Calculated properties

We ran RPBE//r2SCAN+rVV10 on the reaction S(g) → S(surface) on TiN(100) slab, initially bare, with S surface coverage of 11.2 atoms per square nanometre (0.71 nm^2 surface supercell) (remark: not checked against measurements; a rebuilt layer, which a real surface needn't reach) and found that its mean reaction energy (from zero up to this coverage) is -3.01 eV.
We ran r2SCAN+rVV10 on the reaction HF(g) → HF(surface, split or whole) on rearranged amorphous SiO<sub>2</sub> with free OH groups after adsorption of 0.7 HF/nm² (1.45 nm^2 surface supercell) (remark: not checked against measurements; a rebuilt layer, which a real surface needn't reach; its edge-sharing tetrahedra may be unusually reactive; one patch of a glass that a learned potential made) and found that its mean reaction energy (from zero up to this coverage) is -2.64 eV.
We ran RPBE//r2SCAN+rVV10 on the reaction HI(g) → I(surface) + 1/2 H2(g) on initially unpassivated 4H-SiC(11-20) with 1.9 nm⁻² adsorbed I (1.07 nm^2 surface supercell) (remark: r2SCAN+rVV10 missed its lab check on metals) and found that its mean reaction energy (from zero up to this coverage) is -0.94 eV.
We ran RPBE//r2SCAN+rVV10 on the reaction 1/2 Br2(g) → Br(surface) on clean Cu(111) surface after uptake of 18.2 Br atoms/nm² (0.66 nm^2 surface supercell) (remark: r2SCAN+rVV10 missed its lab check; a lower structure may exist; a rebuilt layer, which a real surface needn't reach) and found that its mean reaction energy (from zero up to this coverage) is -0.55 eV and its mean reaction energy (from 13.7 per nm² up to this coverage) is 0.20 eV.
When the reaction H2O(g) → O(surface) + H2(g) on GaAs(110) slab, initially bare, with O surface coverage of 0.7 atoms per square nanometre (1.35 nm^2 surface supercell) is calculated with (RPA+rSE)@PBEsol//r2SCAN+rVV10 (remark: r2SCAN+rVV10 missed its lab check on metals; a rebuilt layer, which a real surface needn't reach), the mean reaction energy (from zero up to this coverage) is 0.30 eV.
We ran r2SCAN+rVV10 on the reaction 1/2 S2(g) → S(surface) on CoSi<sub>2</sub>(111) (Si/Co/Si trilayer termination) + 16.4 S/nm² (adsorbed on the bare surface) (1.10 nm^2 surface supercell) (remark: not checked against measurements; a rebuilt layer, which a real surface needn't reach) and found that its mean reaction energy (from zero up to this coverage) is -1.69 eV and its mean reaction energy (from 12.8 per nm² up to this coverage) is -1.37 eV.
When the reaction S(g) → S(surface) on clean Ir(100) surface after uptake of 13.6 S atoms/nm² (1.18 nm^2 surface supercell) is calculated with rev-vdW-DF2//r2SCAN+rVV10 (remark: r2SCAN+rVV10 missed its lab check; a rebuilt layer, which a real surface needn't reach), the mean reaction energy (from zero up to this coverage) is -4.38 eV.
We ran r2SCAN+rVV10 on the reaction OH(surface) + 1/2 F2(g) → F(surface) + 1/2 O2(g) + 1/2 H2(g) on hydroxylated MgO(111) (13.1 bridging OH/nm²) after OH → F exchange at 3.3 sites per nm² (0.92 nm^2 surface supercell) (remark: not checked against measurements) and found that its mean reaction energy (from zero up to this coverage) is -1.23 eV.
When the reaction NH3(g) → N(surface) + 3/2 H2(g) on clean Rh(100) surface after uptake of 10.5 N atoms/nm² (1.15 nm^2 surface supercell) is calculated with RPBE//r2SCAN+rVV10 (remark: r2SCAN+rVV10 missed its lab check; a rebuilt layer, which a real surface needn't reach; r2SCAN+rVV10's magnetism here may be an artefact), the mean reaction energy (from zero up to this coverage) is 1.15 eV.
When the reaction OH(surface) + HBr(g) → Br(surface) + H2O(g) on (110) face of hydroxylated rutile SnO<sub>2</sub> (terminal OH: 4.7 nm⁻², bridging OH: 4.7 nm⁻²) with 4.7 OH nm⁻² replaced by Br (1.29 nm^2 surface supercell) is calculated with RPBE//r2SCAN+rVV10 (remark: not checked against measurements; sensitive to the slab's thickness), the mean reaction energy (from zero up to this coverage) is -0.15 eV and the mean reaction energy (from 2.3 per nm² up to this coverage) is 0.02 eV.
We ran RPBE//r2SCAN+rVV10 on the reaction 1/2 Cl2(g) → Cl(surface) on Cl adsorbed on clean Si(111)-2×2 (adatom and rest-atom structure), 5.2 atoms/nm² (1.53 nm^2 surface supercell) (remark: r2SCAN+rVV10 missed its lab check on metals; a rebuilt layer, which a real surface needn't reach) and found that its mean reaction energy (from zero up to this coverage) is -2.26 eV and its mean reaction energy (from 3.9 per nm² up to this coverage) is -1.90 eV.
When the reaction O(surface) + 2 HCl(g) → 2 Cl(surface) + H2O(g) on SrTiO<sub>3</sub>(001) (tetragonal, SrO-terminated), starting from the bare surface, with 2.5 O per square nanometre exchanged for 2 Cl apiece (1.21 nm^2 surface supercell) is calculated with HSE06//r2SCAN+rVV10 (remark: not checked against measurements; a rebuilt layer, which a real surface needn't reach), the mean reaction energy (from zero up to this coverage) is -3.07 eV and the mean reaction energy (from 0.8 per nm² up to this coverage) is -2.82 eV.